Computed values

Compound  Space group  System  Method  Remark  Isotropic ²⁹Si hyperfine coupling a [MHz]  Axial ²⁹Si hyperfine coupling b (A∥ = a + 2b) [MHz]
diamond cubic Si  Fd-3m  interstitial C next to interstitial F, charge 0, spin 1/2, about Cs symmetry, nucleus: Si with 1 C at 1.87 Å and 3 Si at 2.32 to 2.47 Å, 1.87 Å from the atom with the most spin  DD-PBE0 on HSE06 geometries  sensitive to the k-mesh; the isotropic part lacks core polarization  23.7  0.60
3C-SiC  F-43m  vacancy of C next to a vacancy of Si, 3C polytype, charge -1, spin 1/2, about Cs symmetry, nucleus: Si with 4 C at 1.88 to 1.89 Å, 4.63 Å from the atom with the most spin, mean of 2 alike  DFT-HSE06  the isotropic part lacks core polarization  -5.67  -1.12